PBE+D3(BJ) gives a sheet of MoPBr (R3m) (1 layer) (remark: doubtful) a conduction band minimum below the vacuum level of 3.1 eV. DFT (PBE) gives a (001)-oriented surface of Ti$_5$Te$_4$ (I4/m, No. 87) (3.7 Å slab) a conduction band minimum below the vacuum level of 3.8 eV. BLYP gives a (11$\bar{2}$0)-oriented surface of Cd$_2$HgS$_2$Se (P3m1, No. 156) (8.5 Å slab) a conduction band minimum below the vacuum level of 4.0 eV. DFT (LDA) gives the (11-20) surface of Ga3AlAs4 (P3m1) (10.0 Å film) a conduction band minimum below the vacuum level of 4.0 eV. HSE06@PBE gives a (100)-oriented surface of barium disulfide (Cmmm, No. 65) (8.6 Å slab) a conduction band minimum below the vacuum level of 2.1 eV. hybrid DFT (HSE06) gives the (11-20) surface of GaAl3P3As (R3m) (3.9 Å film) a conduction band minimum below the vacuum level of 3.5 eV. HSE06@PBE gives a (10$\bar{1}$0)-oriented surface of In$_3$AlGa$_2$P$_3$As$_3$ (P31m, No. 157) (12.3 Å slab) a conduction band minimum below the vacuum level of 3.7 eV. DFT (PBE) predicts that a (11$\bar{2}$0)-oriented surface of wurtzite cadmium(II) telluride (11.7 Å slab) has a conduction band minimum below the vacuum level of 4.0 eV. Experiment gives CdTe (zinc blende, F-43m) an electron affinity of 4.3 eV. DFT (LDA) gives the (11-20) surface of CuPt-ordered GaAlAs2 (R3m) (8.0 Å film) a conduction band minimum below the vacuum level of 4.2 eV. DFT (PBE) gives a (0001)-oriented surface of rh-diindium trioxide (4.8 Å slab) a conduction band minimum below the vacuum level of 4.3 eV. When In2O3 (Ia-3) is measured, the electron affinity is 4.5 eV. vdW-DF-cx gives a sheet of AuBr (P42/ncm) (2 layers) a conduction band minimum below the vacuum level of 3.8 eV. DFT (LDA) gives a two-dimensional crystal of tetradymite-type Bi$_2$Se$_2$Te (3 layers thick) a conduction band minimum below the vacuum level of 5.1 eV.